sapphire (aluminum(III) oxide), Y(Al)–Zr(Al) pair, charge 0, spin 1/2, about C3 symmetry, nucleus: Y with 6 O at 2.08 to 2.28 Å, part of the defect, 2.86 Å from the atom with the most spin by HSE06 (remark: hardly checked against measurements for such a metal; the isotropic part lacks core polarization) => isotropic HFCC of ⁸⁹Y -5.96 MHz, axial component b of the ⁸⁹Y hyperfine tensor (where A∥ = a + 2b) -0.88 MHz
cubic Y2O3 (space group Ia-3), N on O's site next to N on O's site, charge +1, spin 1/2, about C2 symmetry, nucleus: Y with 4 O at 2.25 Å and 2 N at 2.27 Å, 2.27 Å from the atom with the most spin by DD-PBE0 on HSE06 geometries (remark: the isotropic part lacks core polarization) => isotropic HFCC of ⁸⁹Y 5.63 MHz, axial component b of the ⁸⁹Y hyperfine tensor (where A∥ = a + 2b) -0.23 MHz
ordered Hf₀.₅Zr₀.₅O₂ (space group Pc), Y(Hf)–Hᵢ pair, polar orthorhombic phase, Hf and Zr in alternate (001) planes, charge -1, spin 1/2, about C1 symmetry, nucleus: Y with 7 O at 2.16 to 2.38 Å and 1 H at 2.41 Å, part of the defect, 3.39 Å from the atom with the most spin by PBEsol on HSE06 geometries (remark: hardly checked against measurements for such a metal; this charge is never the stable one; the isotropic part lacks core polarization) => isotropic HFCC of ⁸⁹Y 0.80 MHz, axial component b of the ⁸⁹Y hyperfine tensor (where A∥ = a + 2b) -0.60 MHz
wurtzite aluminium nitride, B(Al)–Y(Al) pair, charge +1, spin 1/2, about Cs symmetry, nucleus: Y with 5 N at 2.15 to 2.96 Å, part of the defect, 2.96 Å from the atom with the most spin by PBEsol on HSE06 geometries (remark: the isotropic part lacks core polarization) => isotropic HFCC of ⁸⁹Y 0.92 MHz, axial component b of the ⁸⁹Y hyperfine tensor (where A∥ = a + 2b) -0.71 MHz
hafnium(IV) silicate (space group I4₁/amd), Y(Hf)–Hᵢ pair, charge +1, spin 1/2, about C1 symmetry, nucleus: Y with 8 O at 2.14 to 2.63 Å and 1 H at 2.62 Å, part of the defect, 2.63 Å from the atom with the most spin by HSE06 (remark: the isotropic part lacks core polarization) => isotropic HFCC of ⁸⁹Y 3.74 MHz, axial component b of the ⁸⁹Y hyperfine tensor (where A∥ = a + 2b) -1.00 MHz
ferroelectric orthorhombic hafnium(IV) oxide, F(O)–Y(Hf) pair, charge +1, spin 1/2, on the O site with 3 Hf at a mean 2.10 Å, about C1 symmetry, nucleus: Y with 6 O at 2.19 to 2.36 Å and 1 F at 2.20 Å, part of the defect, 2.36 Å from the atom with the most spin by PBEsol on HSE06 geometries (remark: the electron may be partly the host's own; the isotropic part lacks core polarization) => isotropic HFCC of ⁸⁹Y 1.37 MHz, axial component b of the ⁸⁹Y hyperfine tensor (where A∥ = a + 2b) -0.52 MHz